benzaldehyde adsorbed on amorphous SiO2 with 4.1 Si-CH3 per nm², coverage 0.69 per nm², intact; r²SCAN+rVV10 (remark: one small patch, and a learned potential made the glass; at best metastable, as a reacted form is lower in r2SCAN+rVV10); distortion energy of the surface on adsorption: 0.08 eV; adsorbate contribution to the deformation energy: 0.00 eV; interaction energy of the deformed adsorbate and surface: -0.83 eV; E_ads,nl (nonlocal dispersion part of the adsorption energy): -0.54 eV
aniline adsorbed on Si(111), with one Cl on each top Si atom, molecularly adsorbed at 0.87 per nm²; r²SCAN+rVV10; distortion energy of the surface on adsorption: 0.00 eV; adsorbate contribution to the deformation energy: 0.00 eV; interaction energy of the deformed adsorbate and surface: -0.40 eV; E_ads,nl (nonlocal dispersion part of the adsorption energy): -0.27 eV
SiH3(OH) adsorbed on hydroxylated α-Al2O3(0001), with 15.3 bridging OH per nm², coverage 0.73 per nm², intact; r²SCAN+rVV10; distortion energy of the surface on adsorption: 0.08 eV; adsorbate contribution to the deformation energy: 0.10 eV; interaction energy of the deformed adsorbate and surface: -1.02 eV; E_ads,nl (nonlocal dispersion part of the adsorption energy): -0.19 eV; adsorption ΔZPE: 0.05 eV; harmonic wavenumber of the highest-frequency adsorbate mode: 2764 cm-1